Simulation summary

Formula  Space group  Case  Theory  Remark  Heat of formation [eV atom⁻¹]  expt.
δ′-SrSiO3  P21/c  -  MS1  doubtful: it includes the strain energy of another functional's geometry  -3.10  SrSiO3 (C2/c): formation enthalpy = -1601 kJ/mol (298 K)
Ti2Ge  P63/mmc  -  DFT-r2SCAN  -  -0.62  -
TiNbSb  I4mm  -  DFT-HSE06  doubtful: it includes the strain energy of another functional's geometry  -0.43  -
InGaAl2NP3  Cm  -  MACE-MPA-0 (machine-learned potential)  -  -0.34  -
Cu4Al2InBS8  C2  -  DFT-PBEsol  -  -0.61  -
In4Se3S  P2/m  sheet, 1 layer  r2SCAN+rVV10  doubtful: it includes the strain energy of another functional's geometry  -0.62  -
MgTi2Sn  P4/mmm  -  DFT (LDA)  doubtful: it includes the strain energy of another functional's geometry  -0.20  -
BaLaSiGe  Cmc21  -  MACE-MPA-0 (machine-learned potential)  -  -0.64  -
BaSrCu2O3  P-1  -  DFT-PBEsol  -  -1.73  -
BaBF5  Pmn21  -  DFT-PBEsol  -  -3.41  -
Ni2CuIn  I-4m2  -  DFT-r2SCAN  -  -0.01  -
ScSi2TaO8  I-4m2  -  SevenNet-0+D3(BJ) (machine-learned potential)  -  -3.03  -